Q: What does r²SCAN+rVV10 give for orthorhombic selenious anhydride (P2₁2₁2₁)?
A: The bulk over shear modulus is 1.24, the longitudinal sound speed is 3.49 km/s, the transverse sound speed is 2.18 km/s, the mean sound speed is 2.40 km/s, the Debye temperature is 294 K and the minimum lattice thermal conductivity is 0.74 W/(m K).

Q: What does r2SCAN meta-GGA give for Ba2LaCu3O7 (Pmmm) (remark: metallic, and in good metals electrons carry most of the heat)?
A: The bulk over shear modulus is 2.00, the longitudinal sound speed is 5.59 km/s, the transverse sound speed is 3.06 km/s, the mean sound speed is 3.41 km/s, the Debye temperature is 424 K and the minimum lattice thermal conductivity is 1.1 W/(m K).

Q: What does r2SCAN meta-GGA give for orthorhombic CrMoNiRu (Pmmm) (remark: metallic, and in good metals electrons carry most of the heat)?
A: The bulk over shear modulus is 1.96, the longitudinal sound speed is 6.33 km/s, the transverse sound speed is 3.49 km/s, the mean sound speed is 3.89 km/s, the Debye temperature is 493 K and the minimum lattice thermal conductivity is 1.3 W/(m K).

Q: What does r²SCAN+rVV10 give for triclinic C₄H₅IN₄O₂ (P1̄)?
A: The bulk over shear modulus is 2.06, the longitudinal sound speed is 3.18 km/s, the transverse sound speed is 1.72 km/s, the mean sound speed is 1.92 km/s, the Debye temperature is 254 K and the minimum lattice thermal conductivity is 0.73 W/(m K).